r2SCAN gives MoSi$_2$ (moly disilicide) in I4/mmm (structure type C11b, shear plane (110), shear direction [1$\bar{1}$1], hydrostatic tension held at 2 GPa, other stresses relaxed, hydrostatic state taken as zero stress and strain) a strain perpendicular to the slip plane at a shear strain of 1.4% of 0.0 %, a strain perpendicular to the slip plane at a shear strain of 3.5% of 0.1 %, a strain perpendicular to the slip plane at a shear strain of 7% of 0.4 %, a strain perpendicular to the slip plane at a shear strain of 10.5% of 0.8 %, a strain perpendicular to the slip plane at a shear strain of 14% of 1.4 % and a strain perpendicular to the slip plane at a shear strain of 17.5% of 2.2 %.
r2SCAN gives a periodically ordered alloy containing 1 Ga_In per 8 In lattice sites in InP (indium monophosphide) in F$\bar{4}$3m (neutral In$_7$GaP$_8$ supercell, space group F$\bar{4}$3m, (111)[11$\bar{2}$] shear, all other stress components relaxed) a strain perpendicular to the slip plane at a shear strain of 21% of -0.3 %, a strain perpendicular to the slip plane at a shear strain of 24.5% of -0.5 %, a strain perpendicular to the slip plane at a shear strain of 28% of -0.8 %, a strain perpendicular to the slip plane at a shear strain of 31.5% of -1.1 %, a strain perpendicular to the slip plane at a shear strain of 35% of -1.5 % and a strain perpendicular to the slip plane at a shear strain of 38.5% of -1.9 %.
r2SCAN gives LiTaO$_3$ (lithium metatantalate) in R3c (LiNbO$_3$ structure, sheared on the (0001) plane in the [2$\bar{1}$$\bar{1}$0] direction, all other stresses zero) a strain perpendicular to the slip plane at a shear strain of 1.4% of 0.0 %, a strain perpendicular to the slip plane at a shear strain of 3.5% of 0.1 %, a strain perpendicular to the slip plane at a shear strain of 7% of 0.3 %, a strain perpendicular to the slip plane at a shear strain of 10.5% of 0.9 %, a strain perpendicular to the slip plane at a shear strain of 12.2% of 1.2 % and a strain perpendicular to the slip plane at a shear strain of 14% of 1.7 %.
r2SCAN predicts that BAs (boron monoarsenide) in F$\bar{4}$3m (pure shear stress on the (111) plane in the [$\bar{1}$$\bar{1}$2] direction) has a strain perpendicular to the slip plane at a shear strain of 1.4% of 0.0 %, a strain perpendicular to the slip plane at a shear strain of 3.5% of 0.1 %, a strain perpendicular to the slip plane at a shear strain of 7% of 0.2 %, a strain perpendicular to the slip plane at a shear strain of 10.5% of 0.5 %, a strain perpendicular to the slip plane at a shear strain of 14% of 1.0 % and a strain perpendicular to the slip plane at a shear strain of 17.5% of 1.6 %.
r2SCAN predicts that MgO (magnesium monoxide) in Fm$\bar{3}$m (pure shear stress on the (110) plane in the [1$\bar{1}$0] direction) has a strain perpendicular to the slip plane at a shear strain of 1.4% of 0.0 %, a strain perpendicular to the slip plane at a shear strain of 3.5% of 0.1 %, a strain perpendicular to the slip plane at a shear strain of 7% of 0.5 %, a strain perpendicular to the slip plane at a shear strain of 10.5% of 1.2 % and a strain perpendicular to the slip plane at a shear strain of 14% of 2.0 %.
r2SCAN predicts that a periodically ordered alloy containing 1 Al_Ga per 4 Ga lattice sites in GaAs (gallium monoarsenide) in F$\bar{4}$3m (neutral Ga$_3$AlAs$_4$ supercell, space group P$\bar{4}$3m, (111)[11$\bar{2}$] shear, all other stress components relaxed) has a strain perpendicular to the slip plane at a shear strain of 1.4% of 0.0 %, a strain perpendicular to the slip plane at a shear strain of 3.5% of 0.0 %, a strain perpendicular to the slip plane at a shear strain of 7% of 0.1 %, a strain perpendicular to the slip plane at a shear strain of 10.5% of 0.1 %, a strain perpendicular to the slip plane at a shear strain of 14% of 0.1 % and a strain perpendicular to the slip plane at a shear strain of 17.5% of 0.1 %.
r2SCAN predicts that a periodically ordered alloy containing 1 B_Si per 8 Si lattice sites in Si (elemental silicon) in Fd$\bar{3}$m (neutral Si$_7$B supercell, space group P$\bar{4}$3m, (111)[11$\bar{2}$] shear, all other stress components relaxed) has a strain perpendicular to the slip plane at a shear strain of 38.5% of 2.8 %.
r2SCAN predicts that a periodically ordered alloy containing 1 Al_Ga per 6 Ga lattice sites in GaN (gallium mononitride) in P6$_3$mc (wurtzite, charge-neutral Ga$_5$AlN$_6$ supercell, space group P31m, (10$\bar{1}$0)[$\bar{1}$2$\bar{1}$0] shear, other stress components relaxed) has a strain perpendicular to the slip plane at a shear strain of 21% of 2.5 %, a strain perpendicular to the slip plane at a shear strain of 24.5% of 3.1 %, a strain perpendicular to the slip plane at a shear strain of 28% of 3.7 % and a strain perpendicular to the slip plane at a shear strain of 31.5% of 4.1 %.
r2SCAN gives Ta (elemental tantalum) in Im$\bar{3}$m (pure shear stress on the (123) plane in the [11$\bar{1}$] direction) a strain perpendicular to the slip plane at a shear strain of 1.4% of -0.1 %, a strain perpendicular to the slip plane at a shear strain of 3.5% of -0.2 %, a strain perpendicular to the slip plane at a shear strain of 7% of -0.4 %, a strain perpendicular to the slip plane at a shear strain of 8.8% of -0.6 %, a strain perpendicular to the slip plane at a shear strain of 9.6% of -0.7 % and a strain perpendicular to the slip plane at a shear strain of 10.5% of -0.8 %.
r2SCAN gives W (wolfram) in Im$\bar{3}$m (pure shear stress on the (001) plane in the [100] direction) a strain perpendicular to the slip plane at a shear strain of 1.4% of 0.0 %, a strain perpendicular to the slip plane at a shear strain of 3.5% of 0.0 %, a strain perpendicular to the slip plane at a shear strain of 7% of 0.1 %, a strain perpendicular to the slip plane at a shear strain of 10.5% of 0.3 %, a strain perpendicular to the slip plane at a shear strain of 14% of 0.6 % and a strain perpendicular to the slip plane at a shear strain of 17.5% of 1.2 %.
r2SCAN predicts that LiNbO3 in R3c (LiNbO3-type structure, in biaxial tension in (10-10), equal strains in the plane, free along its normal) has an ε$_⊥$ at biaxial strain ε$_∥$ = 6.9% of -3.0 %, an ε$_⊥$ at biaxial strain ε$_∥$ = 8% of -3.2 % and an ε$_⊥$ at biaxial strain ε$_∥$ = 10% of -3.9 %.
r2SCAN gives Ir (iridium) in Fm$\bar{3}$m ((111)[11$\bar{2}$] shear at a constant hydrostatic pressure of 4 GPa, other stress components relaxed, stress and strain relative to the hydrostatic state) (remark: past the first instability in r2SCAN) a strain perpendicular to the slip plane at a shear strain of 12.2% of 1.2 %, a strain perpendicular to the slip plane at a shear strain of 14% of 1.6 %, a strain perpendicular to the slip plane at a shear strain of 15.1% of 1.9 % and a strain perpendicular to the slip plane at a shear strain of 17.5% of 2.5 %.